Calculated properties

At the optB88-vdW//rev-vdW-DF2 level, the reaction 5 NiAl(s) + Ni(PF3)4(g) → 4 AlF3(s) + 3 Ni2P(s) + AlP(s) (remark: this method missed its lab check, putting depositions too far uphill) shows a free energy change of the reaction at 200 °C, 1 bar of each gas of -18.45 eV, a free energy change of the reaction at 300 °C, 1 bar of each gas of -18.12 eV and a free energy change of the reaction at 400 °C, 1 bar of each gas of -17.79 eV.